compound & space group & case & functional & remark & formation energy [eV/atom] & expt. \\
\hline
BaCaHf$_2$O$_6$ & #38 & - & vdW-DF-cx & - & -3.68 & - \\
WSeTe & #160 & - & r2SCAN+rVV10 & doubtful: it includes the strain energy of another functional's geometry & -0.29 & - \\
Ta$_2$WCo$_9$ & #160 & - & WC & doubtful: it includes the strain energy of another functional's geometry & -0.24 & - \\
cubic spinel Zn$_2$SiO$_4$ & - & - & r2SCAN & - & -2.16 & Zn2SiO4 (trigonal, R-3): formation enthalpy = -1642 kJ/mol \\
ordered Sc$_{0.5}$Ga$_{0.5}$N & #166 & - & PET-MAD-S 1.6 (machine-learned potential) & - & -1.20 & - \\
Na2CoCrF7 & C2/m & - & PBE+U & - & -2.88 & - \\
SrCdAsI & #25 & - & SevenNet-l3i5+D3(BJ) (machine-learned potential) & doubtful: it relaxed to a cell whose proportions differ from the given one's by over 8% & -0.76 & - \\
Hf2VN3 & I4/mmm & - & PBE & doubtful & -1.41 & - \\
LaPbGe & #187 & - & PBEsol & - & -0.41 & - \\
KLiNb$_2$O$_6$ & #155 & - & SevenNet-0 (machine-learned potential) & - & -2.42 & - \\
Ge$_2$BiSbTe$_5$ & #1 & P1 chemical order, 44% hetero-pairs & MACE-MPA-0 (machine-learned potential) & - & -0.13 & - \\
rutile CrO2 & P42/mnm & started as Pnnm & PBEsol & - & -1.99 & formation enthalpy = -582 kJ/mol (298 K) \\
Co2Pd3Sb2 & Ibam & - & PBE & - & -0.18 & - \\
TiWCN & #160 & - & r2SCAN & - & -0.79 & - \\
Mg$_7$Ni$_8$Al$_3$ & #12 & - & PBE & - & -0.30 & - \\
BiSe3 & R3m & - & PBE+D3(BJ) & - & 0.06 & - \\
CSi$_3$O$_8$ & #12 & - & PBEsol & - & -1.89 & - \\
RuV$_4$TaO$_{12}$ & #65 & - & PBE & - & -2.27 & - \\
ordered Mg$_{0.5}$Zn$_{0.5}$Cl$_2$ & #65 & - & RPBE & - & -1.48 & - \\
InGa2AlSb4 & P1 & P1 order with 67% unlike pairs & r2SCAN & - & -0.23 & - \\
SnReSe4 & P-3m1 & - & PBE+D3(BJ) & - & -0.06 & - \\
Th$_2$AsO$_2$I & #99 & - & PBEsol & - & -2.58 & - \\
Ti$_2$VSnSe$_8$ & #164 & - & PBE+D3(BJ) & - & -0.77 & - \\
ordered Sn$_{0.0625}$Si$_{0.4375}$Ge$_{0.5}$ & #8 & - & MACE-MPA-0 (machine-learned potential) & - & 0.05 & - \\